At the r2SCAN+rVV10 level, the reaction H2S(g) → SH* + H* (dissociative adsorption) at two bonded surface atoms (bare Si and bare Si) on otherwise H-terminated Si(110) (cell cross-section 1.25 nm² parallel to the surface) (remark: not checked against measurements) shows an adsorption energy before reaction (negative if bound) of -0.87 eV and a reaction energy (from the separated reactants to the product) of -2.79 eV.

At the HSE06-D3(BJ)//r2SCAN+rVV10 level, the ligand transfer F* + BCl3 → Cl* + BFCl2, which hands Cl to a top Zn atom (originally bonded to 4 F and 1 O) on fluorine-passivated wurtzite ZnO(10-10) with 11.9 fluorine atoms per nm² (simulation cell with a 1.34 nm² cross-section parallel to the surface) (remark: not checked against measurements; the surface is metastable, as it has a lower form) shows an adsorption energy before reaction (negative if bound) of -1.10 eV, a reaction energy (from the separated reactants to the separated products) of -1.19 eV, a reaction energy (from the separated reactants to the adsorbed products, before desorption) of -1.56 eV and a desorption energy of the gaseous product of 0.38 eV.

According to HSE06-D3(BJ)//r2SCAN+rVV10 with a ωB97M-V cluster correction, the reaction O-H* + SiH3(NiPr2) → O-SiH2(NiPr2)* + H2 (first ligand exchange) on a-SiO2 at a surface coverage of 4.1 OH/nm² (calculated in a cell of 1.45 square nanometers) (remark: not checked against measurements; one patch of a glass that a learned potential made) has an adsorption energy before reaction (negative if bound) of -0.95 eV, a reaction energy (from the separated reactants to the separated products) of -1.74 eV and a reaction energy (from the separated reactants to the adsorbed products, before desorption) of -1.53 eV.

According to HSE06-D3(BJ)//r2SCAN+rVV10, the reaction PH3(g) → PH2* + H* (dissociative adsorption) at the two atoms of one dimer (bare Si and bare Si) on clean Si(001)-2×1, with one Ge atom in the nearest like top site that isn't bonded to the site (2.36 nm² cell) (remark: not checked against measurements; the adsorbed state is at another site) has an adsorption energy before reaction (negative if bound) of -1.48 eV.

At the rev-vdW-DF2//r2SCAN+rVV10 level, the reaction N-Hf(NMe2)3* + N2H4 → N-Hf(NMe2)2(NHNH2)* + HNMe2 (co-reactant's ligand exchange; following N-H* + Hf(NMe2)4 → N-Hf(NMe2)3* + HNMe2; the grafted Hf is bonded to one NH and one NH2 of the surface) on β-Si3N4(0001) with 6.0 NH2 and 6.0 NH per nm² (1.50 nm² cell) (remark: not checked against measurements) shows an adsorption energy before reaction (negative if bound) of -0.84 eV, a reaction energy (from the separated reactants to the separated products) of -0.15 eV, a reaction energy (from the separated reactants to the separated products, at the best site found) of -0.37 eV, a reaction energy (from the separated reactants to the adsorbed products, before desorption) of -0.57 eV and a desorption energy of the gaseous product of 0.42 eV.

According to rev-vdW-DF2//r2SCAN+rVV10, the reaction O-H* + Ti(OiPr)4 → O-Ti(OiPr)3* + iPrOH (first ligand exchange) on hydroxylated α-Al2O3(0001), with 15.3 bridging OH per nm² (1.37 nm² cell) (remark: not checked against measurements) has an adsorption energy before reaction (negative if bound) of -1.41 eV, a reaction energy (from the separated reactants to the separated products) of -0.69 eV, a reaction energy (from the separated reactants to the separated products, at the best site found) of -1.07 eV, a reaction energy (from the separated reactants to the adsorbed products, before desorption) of -1.54 eV and a desorption energy of the gaseous product of 0.85 eV.

According to r2SCAN+rVV10, the reaction S-H* + HfCl4 → S-HfCl3* + HCl (first ligand exchange) on zinc-blende ZnS(110), with one H2S for each top Zn, a third of them split into SH and H (cell cross-section 1.22 nm² parallel to the surface) (remark: not checked against measurements) has an adsorption energy before reaction (negative if bound) of -1.07 eV, a reaction energy (from the separated reactants to the separated products) of -0.09 eV, a reaction energy (from the separated reactants to the separated products, at the best site found) of -0.45 eV, a reaction energy (from the separated reactants to the adsorbed products, before desorption) of -0.35 eV and a desorption energy of the gaseous product of 0.26 eV.

According to rev-vdW-DF2//r2SCAN+rVV10, the etch step Cl2(g) → Cl (on 1 O and 1 Zr) + Cl (on 2 Zr) (Cl2 breaking its Cl-Cl bond) on bare m-ZrO2(-111) surface (simulation cell with a 1.33 nm² cross-section parallel to the surface) (remark: not checked against measurements) has an adsorption energy before reaction (negative if bound) of -0.66 eV and a reaction energy (from the separated reactants to the product) of -1.18 eV.

According to ωB97M-V//r2SCAN+rVV10, the reaction N-GaMe2* + NH3 → N-GaMe(NH2)* + CH4 (co-reactant's ligand exchange; following N-H* + GaMe3 → N-GaMe2* + CH4; the grafted Ga is bonded to one N and one NH2 of the surface) on NH2- and H-covered GaN(10-10), each outermost Ga bearing one NH2 and each outermost N one H (cell cross-section 0.99 nm² parallel to the surface) (remark: not checked against measurements) has an adsorption energy before reaction (negative if bound) of -0.47 eV, a reaction energy (from the separated reactants to the separated products) of -0.03 eV, a reaction energy (from the separated reactants to the separated products, at the best site found) of -0.74 eV, a reaction energy (from the separated reactants to the adsorbed products, before desorption) of -0.29 eV and a desorption energy of the gaseous product of 0.27 eV.

According to ωB97M-V//r2SCAN+rVV10, the reaction Zn(CH3)2(g) → ZnCH3* + CH3* (dissociative adsorption; ZnCH3 goes to the As atom and CH3 to the Al atom) at two bonded surface atoms (bare Al and bare As) on clean (110) face of AlAs (cell cross-section 1.36 nm² parallel to the surface) (remark: not checked against measurements) has an adsorption energy before reaction (negative if bound) of -1.39 eV and a reaction energy (from the separated reactants to the product) of -1.59 eV.